{"formula": "Mg2VO3", "sg": "P-3m1, no. 164", "case": "temperature: 300, mass of: V, mass: 24.3", "xc": "Boltzmann equation in r2SCAN, with V's mass set to 24.3", "remark": "without scattering by spins", "r2SCAN Boltzmann-transport lattice thermal conductivity κ_lat at room temperature, averaged over x, y and z, with the mass of one element artificially changed [W/(m·K)]": 42.12, "maximum directional κL at room temperature from the r2SCAN phonon Boltzmann transport equation with one element's mass modified [W/(m·K)]": 43.21, "κ_lat along the lowest-conductivity axis (T = 300 K, BTE, r²SCAN, mass of one atomic species changed) [W/(m·K)]": 41.57, "ratio of maximum to minimum directional lattice thermal conductivity at room temperature from the Boltzmann transport equation with r2SCAN and an altered atomic mass for one element": 1.04, "mean phonon thermal conductivity of the isotopically pure crystal at room temperature from the Boltzmann transport equation in r2SCAN, with the mass of one element altered [W/(m·K)]": 47.49, "r2SCAN phonon thermal conductivity in the a direction at room temperature from Boltzmann transport theory with one element's mass artificially altered [W/(m·K)]": 41.57}
{"formula": "CaFe2O4-type strontium yttrium oxide", "case": "temperature: 300, mass of: O, mass: 32.1", "xc": "Boltzmann equation in r2SCAN, with O's mass set to 32.1", "r2SCAN Boltzmann-transport lattice thermal conductivity κ_lat at room temperature, averaged over x, y and z, with the mass of one element artificially changed [W/(m·K)]": 3.64, "maximum directional κL at room temperature from the r2SCAN phonon Boltzmann transport equation with one element's mass modified [W/(m·K)]": 5.85, "κ_lat along the lowest-conductivity axis (T = 300 K, BTE, r²SCAN, mass of one atomic species changed) [W/(m·K)]": 2.46, "ratio of maximum to minimum directional lattice thermal conductivity at room temperature from the Boltzmann transport equation with r2SCAN and an altered atomic mass for one element": 2.38, "mean phonon thermal conductivity of the isotopically pure crystal at room temperature from the Boltzmann transport equation in r2SCAN, with the mass of one element altered [W/(m·K)]": 3.65, "average frequency-normalised phonon broadening at room temperature from Boltzmann transport in r2SCAN with a modified mass for one element [%]": 2.09}
{"formula": "MgZn2Se3", "sg": "Imm2, no. 44", "case": "temperature: 300, mass of: Se, mass: 45.9", "xc": "Boltzmann equation in r2SCAN+rVV10, with Se's mass set to 45.9", "r2SCAN Boltzmann-transport lattice thermal conductivity κ_lat at room temperature, averaged over x, y and z, with the mass of one element artificially changed [W/(m·K)]": 12.68, "maximum directional κL at room temperature from the r2SCAN phonon Boltzmann transport equation with one element's mass modified [W/(m·K)]": 14.20, "κ_lat along the lowest-conductivity axis (T = 300 K, BTE, r²SCAN, mass of one atomic species changed) [W/(m·K)]": 11.82, "ratio of maximum to minimum directional lattice thermal conductivity at room temperature from the Boltzmann transport equation with r2SCAN and an altered atomic mass for one element": 1.20, "mean phonon thermal conductivity of the isotopically pure crystal at room temperature from the Boltzmann transport equation in r2SCAN, with the mass of one element altered [W/(m·K)]": 13.08, "average frequency-normalised phonon broadening at room temperature from Boltzmann transport in r2SCAN with a modified mass for one element [%]": 1.38}
{"formula": "SrSiN2", "sg": "P21/c, no. 14", "case": "temperature: 300, mass of: Sr, mass: 137.3", "xc": "Boltzmann equation in r2SCAN, with Sr's mass set to 137.3", "r2SCAN Boltzmann-transport lattice thermal conductivity κ_lat at room temperature, averaged over x, y and z, with the mass of one element artificially changed [W/(m·K)]": 3.95, "maximum directional κL at room temperature from the r2SCAN phonon Boltzmann transport equation with one element's mass modified [W/(m·K)]": 5.15, "κ_lat along the lowest-conductivity axis (T = 300 K, BTE, r²SCAN, mass of one atomic species changed) [W/(m·K)]": 2.60, "ratio of maximum to minimum directional lattice thermal conductivity at room temperature from the Boltzmann transport equation with r2SCAN and an altered atomic mass for one element": 1.98, "mean phonon thermal conductivity of the isotopically pure crystal at room temperature from the Boltzmann transport equation in r2SCAN, with the mass of one element altered [W/(m·K)]": 3.97, "average frequency-normalised phonon broadening at room temperature from Boltzmann transport in r2SCAN with a modified mass for one element [%]": 1.93}
{"formula": "ordered BeTe0.6Se0.4", "sg": "C2, no. 5", "case": "temperature: 300, mass of: Se, mass: 127.6", "xc": "Boltzmann equation in r2SCAN+rVV10, with Se's mass set to 127.6", "r2SCAN Boltzmann-transport lattice thermal conductivity κ_lat at room temperature, averaged over x, y and z, with the mass of one element artificially changed [W/(m·K)]": 54.14, "maximum directional κL at room temperature from the r2SCAN phonon Boltzmann transport equation with one element's mass modified [W/(m·K)]": 54.56, "κ_lat along the lowest-conductivity axis (T = 300 K, BTE, r²SCAN, mass of one atomic species changed) [W/(m·K)]": 53.86, "ratio of maximum to minimum directional lattice thermal conductivity at room temperature from the Boltzmann transport equation with r2SCAN and an altered atomic mass for one element": 1.01, "mean phonon thermal conductivity of the isotopically pure crystal at room temperature from the Boltzmann transport equation in r2SCAN, with the mass of one element altered [W/(m·K)]": 86.37, "average frequency-normalised phonon broadening at room temperature from Boltzmann transport in r2SCAN with a modified mass for one element [%]": 0.31}
{"formula": "ZnSnSbP", "sg": "Cc, no. 9", "case": "temperature: 300, mass of: P, mass: 121.8", "xc": "Boltzmann equation in r2SCAN+rVV10, with P's mass set to 121.8", "r2SCAN Boltzmann-transport lattice thermal conductivity κ_lat at room temperature, averaged over x, y and z, with the mass of one element artificially changed [W/(m·K)]": 13.37, "maximum directional κL at room temperature from the r2SCAN phonon Boltzmann transport equation with one element's mass modified [W/(m·K)]": 13.97, "κ_lat along the lowest-conductivity axis (T = 300 K, BTE, r²SCAN, mass of one atomic species changed) [W/(m·K)]": 12.88, "ratio of maximum to minimum directional lattice thermal conductivity at room temperature from the Boltzmann transport equation with r2SCAN and an altered atomic mass for one element": 1.08, "mean phonon thermal conductivity of the isotopically pure crystal at room temperature from the Boltzmann transport equation in r2SCAN, with the mass of one element altered [W/(m·K)]": 13.65, "average frequency-normalised phonon broadening at room temperature from Boltzmann transport in r2SCAN with a modified mass for one element [%]": 0.73}
{"formula": "La2AlTe", "sg": "Cmcm, no. 63", "case": "temperature: 300, mass of: Al, mass: 128.0", "xc": "Boltzmann equation in r2SCAN, with Al's mass set to 128", "remark": "without scattering by electrons or spins; metallic, and in good metals electrons carry most of the heat; the lattice part leaves out scattering by electrons, so may be too high", "r2SCAN Boltzmann-transport lattice thermal conductivity κ_lat at room temperature, averaged over x, y and z, with the mass of one element artificially changed [W/(m·K)]": 5.60, "maximum directional κL at room temperature from the r2SCAN phonon Boltzmann transport equation with one element's mass modified [W/(m·K)]": 7.47, "κ_lat along the lowest-conductivity axis (T = 300 K, BTE, r²SCAN, mass of one atomic species changed) [W/(m·K)]": 1.94, "ratio of maximum to minimum directional lattice thermal conductivity at room temperature from the Boltzmann transport equation with r2SCAN and an altered atomic mass for one element": 3.84, "mean phonon thermal conductivity of the isotopically pure crystal at room temperature from the Boltzmann transport equation in r2SCAN, with the mass of one element altered [W/(m·K)]": 5.65, "r2SCAN phonon thermal conductivity in the a direction at room temperature from Boltzmann transport theory with one element's mass artificially altered [W/(m·K)]": 7.39}
{"formula": "chalcopyrite ZnSnP2", "sg": "I-42d", "case": "temperature: 300, mass of: Zn, mass: 112.4", "xc": "Boltzmann equation in r2SCAN+rVV10, with Zn's mass set to 112.4", "r2SCAN Boltzmann-transport lattice thermal conductivity κ_lat at room temperature, averaged over x, y and z, with the mass of one element artificially changed [W/(m·K)]": 31.34, "maximum directional κL at room temperature from the r2SCAN phonon Boltzmann transport equation with one element's mass modified [W/(m·K)]": 32.35, "κ_lat along the lowest-conductivity axis (T = 300 K, BTE, r²SCAN, mass of one atomic species changed) [W/(m·K)]": 30.83, "ratio of maximum to minimum directional lattice thermal conductivity at room temperature from the Boltzmann transport equation with r2SCAN and an altered atomic mass for one element": 1.05, "mean phonon thermal conductivity of the isotopically pure crystal at room temperature from the Boltzmann transport equation in r2SCAN, with the mass of one element altered [W/(m·K)]": 34.95, "average frequency-normalised phonon broadening at room temperature from Boltzmann transport in r2SCAN with a modified mass for one element [%]": 0.34}
{"formula": "ordered Cd0.2Zn0.8Se", "sg": "I-4m2, no. 119", "case": "temperature: 300, mass of: Cd, mass: 65.4", "xc": "Boltzmann equation in r2SCAN+rVV10, with Cd's mass set to 65.4", "r2SCAN Boltzmann-transport lattice thermal conductivity κ_lat at room temperature, averaged over x, y and z, with the mass of one element artificially changed [W/(m·K)]": 9.23, "maximum directional κL at room temperature from the r2SCAN phonon Boltzmann transport equation with one element's mass modified [W/(m·K)]": 10.27, "κ_lat along the lowest-conductivity axis (T = 300 K, BTE, r²SCAN, mass of one atomic species changed) [W/(m·K)]": 7.17, "ratio of maximum to minimum directional lattice thermal conductivity at room temperature from the Boltzmann transport equation with r2SCAN and an altered atomic mass for one element": 1.43, "mean phonon thermal conductivity of the isotopically pure crystal at room temperature from the Boltzmann transport equation in r2SCAN, with the mass of one element altered [W/(m·K)]": 9.54, "average frequency-normalised phonon broadening at room temperature from Boltzmann transport in r2SCAN with a modified mass for one element [%]": 1.29}
{"formula": "ordered Cd0.5Zn0.5PbAs2", "sg": "I-4, no. 82", "case": "temperature: 300, mass of: Pb, mass: 118.7", "xc": "Boltzmann equation in r2SCAN+rVV10, with Pb's mass set to 118.7", "remark": "without scattering by electrons; metallic, and in good metals electrons carry most of the heat; the lattice part leaves out scattering by electrons, so may be too high", "r2SCAN Boltzmann-transport lattice thermal conductivity κ_lat at room temperature, averaged over x, y and z, with the mass of one element artificially changed [W/(m·K)]": 7.73, "maximum directional κL at room temperature from the r2SCAN phonon Boltzmann transport equation with one element's mass modified [W/(m·K)]": 7.84, "κ_lat along the lowest-conductivity axis (T = 300 K, BTE, r²SCAN, mass of one atomic species changed) [W/(m·K)]": 7.51, "ratio of maximum to minimum directional lattice thermal conductivity at room temperature from the Boltzmann transport equation with r2SCAN and an altered atomic mass for one element": 1.04, "mean phonon thermal conductivity of the isotopically pure crystal at room temperature from the Boltzmann transport equation in r2SCAN, with the mass of one element altered [W/(m·K)]": 7.79, "r2SCAN phonon thermal conductivity in the a direction at room temperature from Boltzmann transport theory with one element's mass artificially altered [W/(m·K)]": 7.84}
{"formula": "ordered Mg0.25Hg0.25Zn0.5Se", "sg": "I-42m, no. 121", "case": "temperature: 300, mass of: Hg, mass: 65.4", "xc": "Boltzmann equation in r2SCAN, with Hg's mass set to 65.4", "r2SCAN Boltzmann-transport lattice thermal conductivity κ_lat at room temperature, averaged over x, y and z, with the mass of one element artificially changed [W/(m·K)]": 4.21, "maximum directional κL at room temperature from the r2SCAN phonon Boltzmann transport equation with one element's mass modified [W/(m·K)]": 4.53, "κ_lat along the lowest-conductivity axis (T = 300 K, BTE, r²SCAN, mass of one atomic species changed) [W/(m·K)]": 3.56, "ratio of maximum to minimum directional lattice thermal conductivity at room temperature from the Boltzmann transport equation with r2SCAN and an altered atomic mass for one element": 1.27, "mean phonon thermal conductivity of the isotopically pure crystal at room temperature from the Boltzmann transport equation in r2SCAN, with the mass of one element altered [W/(m·K)]": 4.30, "average frequency-normalised phonon broadening at room temperature from Boltzmann transport in r2SCAN with a modified mass for one element [%]": 1.60}
{"formula": "CuPt-ordered Ga0.5Al0.5As", "sg": "R3m, no. 160", "case": "temperature: 300, mass of: As, mass: 121.8", "xc": "Boltzmann equation in r2SCAN, with As's mass set to 121.8", "r2SCAN Boltzmann-transport lattice thermal conductivity κ_lat at room temperature, averaged over x, y and z, with the mass of one element artificially changed [W/(m·K)]": 51.50, "maximum directional κL at room temperature from the r2SCAN phonon Boltzmann transport equation with one element's mass modified [W/(m·K)]": 53.37, "κ_lat along the lowest-conductivity axis (T = 300 K, BTE, r²SCAN, mass of one atomic species changed) [W/(m·K)]": 47.76, "ratio of maximum to minimum directional lattice thermal conductivity at room temperature from the Boltzmann transport equation with r2SCAN and an altered atomic mass for one element": 1.12, "mean phonon thermal conductivity of the isotopically pure crystal at room temperature from the Boltzmann transport equation in r2SCAN, with the mass of one element altered [W/(m·K)]": 51.94, "average frequency-normalised phonon broadening at room temperature from Boltzmann transport in r2SCAN with a modified mass for one element [%]": 0.31}
{"formula": "monoclinic Cu2SiS3", "case": "temperature: 300, mass of: S, mass: 127.6", "xc": "Boltzmann equation in r2SCAN+rVV10, with S's mass set to 127.6", "r2SCAN Boltzmann-transport lattice thermal conductivity κ_lat at room temperature, averaged over x, y and z, with the mass of one element artificially changed [W/(m·K)]": 4.91, "maximum directional κL at room temperature from the r2SCAN phonon Boltzmann transport equation with one element's mass modified [W/(m·K)]": 5.42, "κ_lat along the lowest-conductivity axis (T = 300 K, BTE, r²SCAN, mass of one atomic species changed) [W/(m·K)]": 4.55, "ratio of maximum to minimum directional lattice thermal conductivity at room temperature from the Boltzmann transport equation with r2SCAN and an altered atomic mass for one element": 1.19, "mean phonon thermal conductivity of the isotopically pure crystal at room temperature from the Boltzmann transport equation in r2SCAN, with the mass of one element altered [W/(m·K)]": 4.95, "average frequency-normalised phonon broadening at room temperature from Boltzmann transport in r2SCAN with a modified mass for one element [%]": 2.17}
{"formula": "MgAl2GeN4", "sg": "I-42m, no. 121", "case": "temperature: 300, mass of: Al, mass: 69.7", "xc": "Boltzmann equation in r2SCAN, with Al's mass set to 69.7", "r2SCAN Boltzmann-transport lattice thermal conductivity κ_lat at room temperature, averaged over x, y and z, with the mass of one element artificially changed [W/(m·K)]": 100.51, "maximum directional κL at room temperature from the r2SCAN phonon Boltzmann transport equation with one element's mass modified [W/(m·K)]": 100.71, "κ_lat along the lowest-conductivity axis (T = 300 K, BTE, r²SCAN, mass of one atomic species changed) [W/(m·K)]": 100.11, "ratio of maximum to minimum directional lattice thermal conductivity at room temperature from the Boltzmann transport equation with r2SCAN and an altered atomic mass for one element": 1.01, "mean phonon thermal conductivity of the isotopically pure crystal at room temperature from the Boltzmann transport equation in r2SCAN, with the mass of one element altered [W/(m·K)]": 106.84, "average frequency-normalised phonon broadening at room temperature from Boltzmann transport in r2SCAN with a modified mass for one element [%]": 0.34}
{"formula": "HgGaAlSe4", "sg": "I-4, no. 82", "case": "temperature: 300, mass of: Hg, mass: 112.4", "xc": "Boltzmann equation in r2SCAN+rVV10, with Hg's mass set to 112.4", "r2SCAN Boltzmann-transport lattice thermal conductivity κ_lat at room temperature, averaged over x, y and z, with the mass of one element artificially changed [W/(m·K)]": 2.81, "maximum directional κL at room temperature from the r2SCAN phonon Boltzmann transport equation with one element's mass modified [W/(m·K)]": 2.85, "κ_lat along the lowest-conductivity axis (T = 300 K, BTE, r²SCAN, mass of one atomic species changed) [W/(m·K)]": 2.73, "ratio of maximum to minimum directional lattice thermal conductivity at room temperature from the Boltzmann transport equation with r2SCAN and an altered atomic mass for one element": 1.04, "mean phonon thermal conductivity of the isotopically pure crystal at room temperature from the Boltzmann transport equation in r2SCAN, with the mass of one element altered [W/(m·K)]": 2.84, "average frequency-normalised phonon broadening at room temperature from Boltzmann transport in r2SCAN with a modified mass for one element [%]": 1.60}
{"formula": "LuGaO3", "sg": "P63cm, no. 185", "case": "temperature: 300, mass of: Lu, mass: 70.0", "xc": "Boltzmann equation in r2SCAN, with Lu's mass set to 70", "r2SCAN Boltzmann-transport lattice thermal conductivity κ_lat at room temperature, averaged over x, y and z, with the mass of one element artificially changed [W/(m·K)]": 15.87, "maximum directional κL at room temperature from the r2SCAN phonon Boltzmann transport equation with one element's mass modified [W/(m·K)]": 19.18, "κ_lat along the lowest-conductivity axis (T = 300 K, BTE, r²SCAN, mass of one atomic species changed) [W/(m·K)]": 14.21, "ratio of maximum to minimum directional lattice thermal conductivity at room temperature from the Boltzmann transport equation with r2SCAN and an altered atomic mass for one element": 1.35, "mean phonon thermal conductivity of the isotopically pure crystal at room temperature from the Boltzmann transport equation in r2SCAN, with the mass of one element altered [W/(m·K)]": 15.92, "average frequency-normalised phonon broadening at room temperature from Boltzmann transport in r2SCAN with a modified mass for one element [%]": 1.87}